Computed values

Crystal & Space group & System & Theory & Remark & Result \\
\hline
inward diffusion of N at the Si-terminated C49-TiSi2(021) surface & - & axes a < c < b, the most weakly bound atom of an adsorbed layer of 4.9 N atoms/nm² (4 per cell), with the others left on the surface, from its most stable site on the surface to that up to 2.37 Å deep & BEEF-vdW + harmonic transition-state theory on rescaled rev-vdW-DF2 geometries and vibrations & not checked against measurements; the real surface would probably be partly covered by its own adatoms & lg(k/s⁻¹) at 200 °C -2.6; lg(k/s⁻¹) at 300 °C 0.1; lg(k/s⁻¹) at 400 °C 2.0 \\
Ta2AlC (tantalum aluminum carbide) & P6_3/mmc & vanadium substituting for Ta & RPBE on r2SCAN geometries & not checked against measurements & solution energy of V relative to bulk V and bulk Ta 0.17 eV \\
gaseous MnCp(CO)(SMe2) & - & name: carbonyl(cyclopentadienyl)(dimethyl sulfide)manganese & G0W0@ωB97X-D3(BJ)//ωB97X-D3(BJ) & not checked against measurements & IE of occupied level 19, numbered from the top with degenerate levels merged 14.9 eV; IE of occupied level 20, numbered from the top with degenerate levels merged 15.3 eV; IE of occupied level 21, numbered from the top with degenerate levels merged 15.9 eV; IE of occupied level 22, numbered from the top with degenerate levels merged 17.2 eV; IE of occupied level 23, numbered from the top with degenerate levels merged 17.3 eV; IE of occupied level 24, numbered from the top with degenerate levels merged 17.7 eV \\
R3m InGaZnO4 with 11.1% of the Zn atoms replaced by La (1.4×10²¹ cm⁻³) & - & layered Ga/Zn ordering, periodically repeated neutral impurities, r2SCAN lattice of the pure host crystal, spin-orbit coupling not included & DFT-r2SCAN & not checked against measurements & EF relative to the CB edge (undoped host, rigid bands, equal number of added electrons) 1.338 eV; DOS(EF) of the pristine host under equivalent rigid-band electron doping 2.1e+21 per eV per cm³ \\
Si-N bond-breaking reaction in wet etching of silicon nitride by aqueous H3PO4 plus H3O⁺ (cluster model Si(NHSiH3)2(NH2)-NHSiH3) & - & 1 M pre-complexed etchant, +3 explicit H2O, associative route & ωB97M-V/C-PCM//B3LYP-D4 & this method missed its lab check; ωB97M-V's Si-N barriers are far below those from measured etch rates & Gibbs free energy of activation ΔG‡ at 25 °C for the greatest climb from the reactants or any previously reached minimum 57.2 kJ mol⁻¹; decadic logarithm of the Eyring–Polanyi rate per bond in s⁻¹ at 25 °C with the pre-formed etchant complex at 1 mol dm⁻³ 2.8 \\
gas-phase dissociation MnCp(CO)2(NH3)⁻ (in loosely held pieces) → Mn(CO)2(NH3)⁻ + Cp & - & - & ωB97M-V//ωB97X-D3(BJ) & not checked against measurements; the double hybrid and the other functionals disagree; a ground state's spin is unsure; spin-contaminated & ΔE_diss(0 K) 4.07 eV \\
clean hexagonal La2O3(0001) & - & Mo atom (bonded to 6 F, and to O of the surface) of intact adsorbed MoF6, areal coverage of 0.83 per square nanometer & r2SCAN on r2SCAN+rVV10 geometries & partly dissociated, with a bond stretched by over 18%; at best metastable, as a reacted form is lower; a bond of the surface opens; a little less sure, as it converged slowly & QTAIM charge of Mo in the presence of the core hole, including the hole's charge 2.71 e; adsorbate's uptake of Bader electrons in response to core ionisation (overstates the charge transfer) 0.75 \\
C at the Σ3(111)[1-10] symmetric tilt CTB of fcc Ir & - & interstitial solute, N/A = 1.3 nm⁻² & r2SCAN + Landauer transport & this method missed its lab check on pure metals' clean boundaries; the solute hardly binds there; the solute's site lies off the boundary plane; may not be converged & excess specific resistance relative to the clean boundary 0.0352 fΩ m²; RA 0.133 fΩ m²; average electron reflection coefficient 20.1 %; Landauer conductance per unit area 1.512 ×10¹⁵ S/m² \\
HfO2 in the tetragonal P42/nmc structure with Ag replacing 6.25% of the cations, charge-balanced by vacancies on 4.69% of the O sites & - & cell and ions relaxed to zero stress, single Hf30Ag2O61 SQS cell & DFT (LDA) & not checked against measurements; the tetragonal cell is distorted, and is tetragonal only on average & one third of the trace of the optical dielectric tensor 5.14 \\
In adatom on a freestanding 1T-phase ZrS2 monolayer & - & - & DFT-HSE06 & - & favored charge state with the Fermi energy at the gap centre 1 e; stable charge state, max. 1 e; lowest thermodynamically stable charge state 0.00 e \\
gas-phase ion-pair formation e⁻ + S(NHMe)(NEtMe) → S(NHMe)⁻ + NEtMe⁺ (rearranged) + e⁻ & - & - & r2SCAN-D4//ωB97X-D3(BJ) & not checked against measurements & thermodynamic threshold energy at 0 K 6.22 eV \\
pristine Mo(110) & - & surface Mo atom (bonded to 10 Mo, and to O of the adsorbate; 0.2 Å above the adsorbate-free surface's top heavy atom; one of 2 alike) beside intact adsorbed Ti(OMe)4, areal coverage of 0.89 per square nanometer & r2SCAN ΔSCF on r2SCAN+rVV10 geometries & its lab check passed, but had no case like this & Mo 3d5/2 core-level binding energy relative to EF (calibrated against one experimental peak) 227.96 eV; ΔEB(Mo 3d5/2) relative to the substrate line 0.07 eV; Mo 3d5/2 core-level shift excluding final-state screening, relative to the same line of the substrate 0.21 eV; ΔBE_final(Mo 3d5/2) vs. substrate peak -0.14 eV \\
first transition state of HF2⁻-induced aqueous scission of the Si-Si bond in SiH(SiH3)2-SiH3, a silicon cluster model & - & 1 further explicit water, etchant at 1 mol/L, associative path; at this point: Si-F forms & ωB97M-V/SMD//B3LYP-D4 & - & Wiberg bond order (WBO) of the silicon–silicon bond to the leaving group 0.97; intrinsic atomic orbital (IAO) charge on the Si center 0.26 e; IAO-derived partial atomic charge on the Si being displaced 0.38 e; WBI of the forming Si–F bond 0.18 \\
clean Rh(100) surface after uptake of 13.9 N atoms/nm² & - & in-plane supercell area: 1.15 nm2 & RPBE//r2SCAN+rVV10 & a rebuilt layer, which a real surface needn't reach; r2SCAN+rVV10 missed its lab check on level shifts; r2SCAN+rVV10's magnetism here may be an artefact & surface work function 5.20 eV; Φ(modified) − Φ(unmodified) 0.28 eV \\
diamond:Al (Fd-3m host, 3.12% Al occupancy of the C sites, 5.5×10²¹ dopants per cm³) & - & periodically repeated neutral dopants, lattice constants fixed at the undoped r2SCAN values, no SOC & LAK on r2SCAN geometries & not checked against measurements; its carriers are neither clearly free nor bound & ΔEC on doping (host-core aligned) 0.191 eV; unfolded spectral weight of the conduction band minimum 88 %; Al share of the CB edge 5.0 % \\
SnF4 in its bulk form & I4/mmm & etch reaction SnF4(s) + 3 CF3COOH(g) → SnF(CF3COO)3(g) + 3 HF(g) & r2SCAN+rVV10 & - & ΔE_rxn per atom removed (overall reaction) 1.75 eV \\
monoclinic ZrO2 & P21/c & Ge on Zr's site next to Mg on Zr's site, charge -1, spin 1/2, about C1 symmetry, nucleus: Zr with 7 O at 2.04 to 2.29 Å, 6.69 Å from the atom with the most spin & DD-PBE0 on HSE06 geometries & this charge is never the stable one & e²qQ/h (⁹¹Zr) -24.5 MHz; net unpaired spin inside the atomic Voronoi polyhedron 0.000 electrons \\
gas-phase conversion of In(CH3)3 to In(CH3CH2O)(CH3)2 via protonolysis by CH3CH2OH with release of CH4 & - & - & ωB97X-D3(BJ) & - & ΔS‡(298 K, 1 bar) relative to separated reactants on the singlet surface -175.5 J/(mol K); vibrational zero-point component of Δ‡H on the singlet PES referenced to the separated reactants -5.1 kJ mol⁻¹ \\
surface-bound Al(CH3CH(CH2)CH3)Cl2 on Ni2Al3 (10-11), Al-terminated & - & - & rev-vdW-DF2 & this method missed its lab check & adsorption energy (negative values indicate binding) -2.50 eV; reaction energy to form it from solid aluminum and gaseous CH4, HCl and H2 -2.12 eV \\
intermetallic Mo3Al & Pm-3n & Nb diffusing by the vacancy mechanism, on the Mo sublattice, in a pair with one Mo vacancy & RPBE on r2SCAN geometries & the same calculation in r2SCAN missed its lab check; an upper bound & activation energy for diffusion with a frozen-in vacancy concentration 3.21 eV \\
pristine Ta(110) & - & surface Ta atom (bonded to 10 Ta, and to 2 F and S of the adsorbate; 0.1 Å above the adsorbate-free surface's top heavy atom) beside reacted SF6 (split into FS (on Ta) and 5 × F (on Ta)), areal coverage of 0.81 per square nanometer & r2SCAN on r2SCAN+rVV10 geometries & other products may be lower & net Bader charge of the tantalum atom in the ground state 0.65 e; QTAIM charge of Ta in the presence of the core hole, including the hole's charge -0.01 e \\
aqueous Sn-O scission with H3PO4 as the etching species (Sn(OH)3-OSn(OH)3 cluster for SnO2) & - & 4 additional explicit waters, etchant concentration 1 mol/L, via initial coordination of the entering group to the metal & ωB97M-V/C-PCM//B3LYP-D4 & this method missed its lab check; no saddle was found, so a constrained structure stands in for it; includes the metal's uptake of water; the metal may hold too few waters; forms with a further bridge, which can be much lower, were left out & Gibbs free energy of TS2 (Sn–O bond cleavage) relative to the separated reactants at 25 °C -76.5 kJ mol⁻¹ \\
polar orthorhombic (Pca21) Hf0.5Zr0.5O2 & - & (101) film, 0% biaxial strain, Hf16Zr16O64 SQS cell, homogeneous polarization switching via the tetragonal phase & HSE06 on r2SCAN+rVV10 geometries & not checked against measurements & ΔEsw (switching barrier) 61.1 meV per formula unit \\
HfO2 (hafnium dioxide) & Pca2_1 & H_i–Sr_Hf pair, charge 0, spin 1/2, about C1 symmetry, nucleus: Sr with 7 O at 2.32 to 2.49 Å and 1 H at 2.41 Å, part of the defect, 2.32 Å from the atom with the most spin & r2SCAN on HSE06 geometries & this charge is never the stable one; the electron may be partly the host's own & ⁸⁷Sr quadrupole coupling e²Qq/h -71.3 MHz; net unpaired spin inside the atomic Voronoi polyhedron 0.022 electrons \\